Ba<sub>2</sub>IrO<sub>5</sub> (No. 62), (100) slab, top layer Ba (out of BaIr), then 2 O, O, Ir (out of BaIr) and BaO by DFT (r2SCAN) -> outer atoms move out from slab middle (Ba) -0.15 Å
ordered Ge<sub>0.5</sub>Si<sub>0.5</sub>S<sub>2</sub> (No. 82), P at the Si position (PSi), under the most favorable growth conditions for the defect by r²SCAN with HSE06 band edges (remark: further charges may be stable) -> formation energy with Fermi level in mid gap 0.31 eV
K<sub>4</sub>Ru(NO<sub>2</sub>)<sub>6</sub> (No. 148), (0001) slab, top layer K, then 3 O, from the bulk band edges by hybrid DFT (HSE06) -> electron affinity 1.09 eV
Hf4TiC5 (I4/m), (100) surface, ending in HfC over HfC and HfC by DFT (r2SCAN) -> work function 3.76 eV